Computed values

formula  space group  system  functional  result
ZnBe2Te3  Imm2  -  r2SCAN  E$_f$ -0.5 eV atom⁻¹
orthorhombic BaCa$_2$Al$_2$Si$_2$ (barium calcium aluminum silicide)  Immm  (001) facet  r2SCAN  adsorption energy of intact H$_2$ (r²SCAN) -0.07 eV
cubic K$_3$BiTe$_3$ (potassium bismuth telluride)  P2$_1$3  (111) facet  r2SCAN+rVV10  surface energy per unit area 0.3 J/m2
monoclinic Hf$_{15}$VO$_{32}$ (hafnium vanadium oxide)  Cm  -  HSEsol  mass per unit volume 11.65 g/cm3; E$_{compound}$ − E$_{competing}$ phases 119 meV atom⁻¹